Computed values

r2SCAN ΔSCF gives a Ga atom (neighbours O at 1.84, 1.85 and 1.87 Å; H at 1.59 Å; nearest metal Ga at 3.08 Å; 1.59 Å from the defect) at an O vacancy holding two H (charge 0; as two H on metals; the missing O was bonded to 2 In and 1 Ga; nearest metals Ga at 1.8 Å, In at 2.1 Å, In at 2.4 Å, Ga at 3.4 Å and Zn at 3.5 Å) in amorphous 3:1:2 indium-gallium-zinc oxide (remark: not checked against measurements; a learned potential made the glass) a Ga 2p chemical shift in binding energy, referenced to the average of all Ga sites in the defect-free film of 0.39 eV.
HSE06 ΔSCF on r2SCAN geometries predicts that As on N's site in wurtzite GaN (P63mc) (charge 0, atom: Ga with 3 N at 1.94 Å and 1 As at 2.25 Å, 2.3 Å from the defect) (remark: such values missed their lab check, which had only other elements) has a Ga 2p XPS chemical shift relative to the defect-free host of -0.14 eV.